r²SCAN+rVV10 gives Ba₈Sb₅Cl (I4̄) a conduction-band effective mass parallel to the ab plane of 1.2 mₑ and an electron effective mass along the c axis of 0.29 mₑ.

DFT-r2SCAN predicts that Zn₁₂In (I4/mmm) has a CIELAB lightness L* of 95, a color coordinate a* of 0.00, a CIELAB b* of 1 and a CIELAB chroma of 1.